Simulation summary

the gas-phase dissociation HfMe → Hf + CH3; B2GP-PLYP-D3(BJ)//ωB97X-D3(BJ) (remark: not checked against measurements; an atom's spin-orbit lowering may be too small); ΔE_diss(0 K) 2.93 eV
gas-phase dissociation SiCl2(PMe3) → SiCl2 + PMe3; r2SCAN-D4//ωB97X-D3(BJ) (remark: not checked against measurements); ΔE_diss(0 K) 1.23 eV
gas-phase dissociation EtCpH → C5H5 (SMILES [C]1=CC=CC1) + C2H5, parent molecule: 1-ethylcyclopentadiene; CCSD(T)//ωB97X-D3(BJ) (remark: not checked against measurements); ΔE_diss(0 K) 4.53 eV
removal of NH2 from gaseous SiH2(NH2) to leave SiH2; CCSD(T)//ωB97X-D3(BJ) (remark: not checked against measurements); ΔE_diss(0 K) 3.41 eV
CoO → Co + O (gas phase); CCSD(T)//ωB97X-D3(BJ) (remark: not checked against measurements; some of this molecule's thresholds have a large triples correction); ΔE_diss(0 K) 4.49 eV
SiClI + H channel of gas-phase SiHClI dissociation; ωB97M-V//ωB97X-D3(BJ) (remark: not checked against measurements); ΔE_diss(0 K) 1.93 eV
gas-phase dissociation BH2Me → BH2 + CH3; B2GP-PLYP-D3(BJ)//ωB97X-D3(BJ) (remark: not checked against measurements); ΔE_diss(0 K) 4.39 eV
gas-phase dissociation AlMe2(NCO) → AlMe(NCO) + CH3; r2SCAN-D4//ωB97X-D3(BJ) (remark: not checked against measurements); ΔE_diss(0 K) 3.29 eV
the gas-phase dissociation TiCp2Me2 → TiCp2Me + CH3; PBE0-D3(BJ)//ωB97X-D3(BJ) (remark: not checked against measurements); ΔE_diss(0 K) 1.63 eV
IrH2F + F channel of gas-phase IrH2F2 dissociation; PBE0-D3(BJ)//ωB97X-D3(BJ) (remark: not checked against measurements); ΔE_diss(0 K) 4.14 eV
GaO + Br channel of gas-phase GaOBr dissociation; B2GP-PLYP-D3(BJ)//ωB97X-D3(BJ) (remark: not checked against measurements); ΔE_diss(0 K) 3.39 eV
gas-phase dissociation Si(tBu)F2 → SiF2 + tBu; PBE0-D3(BJ)//ωB97X-D3(BJ) (remark: not checked against measurements); ΔE_diss(0 K) 1.47 eV
the gas-phase dissociation MnO → Mn + O; PBE0-D3(BJ)//ωB97X-D3(BJ) (remark: not checked against measurements); ΔE_diss(0 K) 3.97 eV
WF4(OH) + F channel of gas-phase WF5(OH) dissociation; r2SCAN-D4//ωB97X-D3(BJ) (remark: not checked against measurements); ΔE_diss(0 K) 5.14 eV
the gas-phase dissociation Si(NEt2)(OMe)3 → Si(OMe)3 + NEt2; r2SCAN-D4//ωB97X-D3(BJ) (remark: not checked against measurements); ΔE_diss(0 K) 3.95 eV
the gas-phase dissociation HfH4 → HfH3 + H; CCSD(T)//ωB97X-D3(BJ) (remark: not checked against measurements); ΔE_diss(0 K) 3.38 eV
gas-phase dissociation SiF(OMe) → SiF + OCH3; ωB97M-V//ωB97X-D3(BJ) (remark: not checked against measurements); ΔE_diss(0 K) 4.99 eV
gas-phase dissociation InCl(NMe2) → InCl + NMe2; PBE0-D3(BJ)//ωB97X-D3(BJ) (remark: not checked against measurements); ΔE_diss(0 K) 0.53 eV
the gas-phase dissociation WCl5(C2H4) → WCl5 + C2H4; ωB97M-V//ωB97X-D3(BJ) (remark: not checked against measurements); ΔE_diss(0 K) 0.33 eV
gas-phase dissociation GaMe2(OtBu) → GaMe(OtBu) + CH3; r2SCAN-D4//ωB97X-D3(BJ) (remark: not checked against measurements); ΔE_diss(0 K) 2.87 eV
removal of PH3 from gaseous AlH2(PH3) to leave AlH2; CCSD(T)//ωB97X-D3(BJ) (remark: not checked against measurements); ΔE_diss(0 K) 0.56 eV
CaS → Ca + S (gas phase); ωB97M-V//ωB97X-D3(BJ) (remark: not checked against measurements); ΔE_diss(0 K) 3.28 eV
removal of NCO from gaseous TeH(NCO) to leave TeH; r2SCAN-D4//ωB97X-D3(BJ) (remark: not checked against measurements); ΔE_diss(0 K) 2.31 eV
gas-phase dissociation Al(iBu) → Al + iBu; PBE0-D3(BJ)//ωB97X-D3(BJ) (remark: not checked against measurements); ΔE_diss(0 K) 2.69 eV
gas-phase dissociation IrCp(C2H4) → Ir(C2H4) + Cp; PBE0-D3(BJ)//ωB97X-D3(BJ) (remark: not checked against measurements); ΔE_diss(0 K) 3.89 eV
gas-phase dissociation RhCp(NCMe) → RhCp + MeCN, NCMe: acetonitrile; ωB97M-V//ωB97X-D3(BJ) (remark: not checked against measurements); ΔE_diss(0 K) 0.98 eV
GeI + O channel of gas-phase GeOI dissociation; CCSD(T)//ωB97X-D3(BJ) (remark: not checked against measurements); ΔE_diss(0 K) 4.21 eV
SiBr3 + I channel of gas-phase SiBr3I dissociation; B2GP-PLYP-D3(BJ)//ωB97X-D3(BJ) (remark: not checked against measurements); ΔE_diss(0 K) 2.95 eV
SiF3 + Br channel of gas-phase SiF3Br dissociation; B2GP-PLYP-D3(BJ)//ωB97X-D3(BJ) (remark: not checked against measurements); ΔE_diss(0 K) 4.17 eV
AlFCl + H channel of gas-phase AlHFCl dissociation; ωB97M-V//ωB97X-D3(BJ) (remark: not checked against measurements); ΔE_diss(0 K) 3.66 eV
the gas-phase dissociation CrO(OH) → Cr(OH) + O; B2GP-PLYP-D3(BJ)//ωB97X-D3(BJ) (remark: not checked against measurements); ΔE_diss(0 K) 5.42 eV
gas-phase dissociation GaBr3(PMe3) → GaBr3 + PMe3; B2GP-PLYP-D3(BJ)//ωB97X-D3(BJ) (remark: not checked against measurements); ΔE_diss(0 K) 1.65 eV